Simulation summary

1. FeSe, sheet: LDA vacuum work function 4.3 eV
2. Ag2Li (space group P2/m, no. 10), (001) facet, 20.2-Å-thick slab: LDA DOS near E_F (about ±0.2 eV) 0.298 states/eV per atom
3. ZrSiC2 (space group P63mc, no. 186), (11-20) facet, 6.6-Å-thick slab: SevenNet-l3i5 (machine-learned potential) γ_surf 0.9 J/m²
4. WGeSi (space group I4mm), In substituting for Si, 1 in 9: PBE DOS near E_F (about ±0.4 eV) 0.227 states/eV per atom
5. CuLi2O2 (space group Immm, no. 71): PBEsol DOS near E_F (about ±0.2 eV) 0.604 states/eV per atom
6. ZrOSe (space group P4/nmm, no. 129), neutral Se vacancy (VSe), 24-atom host supercell, chemical potentials taken from the elemental phases: PBE (remark: doubtful: it includes the strain energy of another functional's geometry) ΔE_f 2.5 eV
7. 3R-MoS2 (space group R3m), sheet, 4 layers: PBE+D3(BJ) (remark: doubtful) electron affinity 4.2 eV; vs observed: MoS2 (P63/mmc): electron affinity = 4 eV
8. AlInScY2N5 (space group Imm2, no. 44): r2SCAN heat of formation -1.4 eV per atom
9. NbP (space group I41md, no. 109): SevenNet-0 (machine-learned potential) heat of formation -1.0 eV per atom
10. CrVTi4C4 (space group P-1, no. 2), B atom occupying a C lattice site (B_C) (next to 2 Cr, 3 Ti and 1 V), on 1 of 12 sublattice sites: PET-OMat-S (machine-learned potential) substitution energy 0.6 eV
11. CoRh (space group R-3m, no. 166): PBEsol net spin moment 1.0 μB/atom
12. TiZrBa2O6 (space group Pmm2, no. 25), In atom occupying a Ti lattice site (InTi), on 1 of 4 sublattice sites: r2SCAN length of lattice vector a 4.147 Å, unit cell dimension b 8.212 Å, cell parameter along the c axis 4.182 Å, mean distance between the dopant and its 5 nearest neighbours 2.164 Å, per-atom volume change ΔV/V_0 1.797 %
13. 2H-WSSe (space group P63mc, no. 186), 2D sheet, 1 ML: PBE+D3(BJ) heat of formation -0.6 eV per atom
14. TiPbBa2O6 (space group P4mm, no. 99), neutral Pb antisite on the Ba site (PbBa), 40-atom host supercell, chemical potentials taken from the elemental phases: r2SCAN ΔE_f 4.4 eV
15. Al2PAs (space group R3m, no. 160), Ge atom occupying an As lattice site (GeAs), on 1 of 7 sublattice sites: MACE-MPA-0+D3(BJ) (machine-learned potential) substitution energy 1.6 eV
16. ZnMgO2 (space group P3m1, no. 156), Y atom occupying a Mg lattice site (YMg), -1.5% biaxial strain in the (0001) plane, 1/9 doping: PBEsol length of lattice vector a 3.218 Å, cell parameter along the c axis 5.316 Å, mean distance between the dopant and its 4 nearest neighbours 2.112 Å, per-atom volume change ΔV/V_0 1.964 %
17. Ag2As2S3Te2Se (space group Cm, no. 8): r2SCAN DOS near E_F (about ±0.4 eV) 0.161 states/eV per atom
18. SnSiO4 (space group I41md, no. 109): PBEsol (remark: doubtful) elastic constant C44 96.51 GPa
19. Pb5S4Se (space group C2/m, no. 12), neutral Pb vacancy (VPb) (site 1 of 3), 30-atom host supercell, chemical potentials taken from the elemental phases: PBE (remark: doubtful: it includes the strain energy of another functional's geometry) ΔE_f 1.8 eV
20. SrO, (001) film, about 13 Å thick, with Mn for the outermost Sr: PBEsol maximum local spin moment 4.460 μ_B
21. Al2Ga2N2AsP (space group P2, no. 3), C atom occupying a P lattice site (CP), on 1 of 4 sublattice sites: PBE (remark: doubtful) DOS near E_F (about ±0.4 eV) 0.166 states/eV per atom
22. AlGaSbAs (space group I212121, no. 24): PBE (remark: doubtful) ε(0) 16
23. Al6Cu5Rh (space group Pmmm, no. 47), neutral Rh antisite on the Cu site (RhCu) (next to 8 Al and 6 Cu), periodic cell with 24 atoms: PBEsol DOS near E_F (about ±0.4 eV) 0.250 states/eV per atom
24. AlInSc4N6 (space group Cm, no. 8), neutral Sc vacancy (VSc) (site 1 of 4), periodic cell with 36 atoms: PBEsol mean outward relaxation of the nearest neighbours around the defect 0.117 Å, maximum displacement of a host atom from its unrelaxed position 0.162 Å
25. Ga3PAs2 (space group Imm2, no. 44): PBEsol+D3(BJ) theoretical largest spacing between adjacent energy levels near the Fermi level 0.913 eV, theoretical energy gap between occupied and unoccupied states 0.913 eV
26. V2TaB6 (space group R-3m, no. 166): PBEsol heat of formation -0.7 eV per atom
27. GeSi2 (space group P3m1, no. 156), (11-20) facet, H-passivated thin film, t = 5.8 Å: HSE06 electron affinity 3.0 eV
28. W2MoO9 (space group Cmmm, no. 65): PET-OMat-S (machine-learned potential) maximum zone-centre vibrational frequency of the computational cell 933.9 1/cm
29. ScAl3C3 (space group P63/mmc), neutral Sc vacancy, 56-atom cell, from the pure elements: MACE-MPA-0 (machine-learned potential) ΔE_f 5.6 eV
30. PbSiGe2 (space group Pmn21, no. 31), (010) facet, 8.5-Å-thick slab: r2SCAN+SOC vacuum work function 4.1 eV
31. Al2Pd2La (space group P4/nmm, no. 129), (100) facet, 6.6-Å-thick slab: PBEsol avg. NN distance r_NN 2.593 Å, extent of the slab's atomic coordinates along the surface normal 4.685 Å, shortest interatomic contact 2.418 Å
32. B2 CsCl, (110) facet, 8.6-Å-thick slab: PBEsol electron affinity 1.0 eV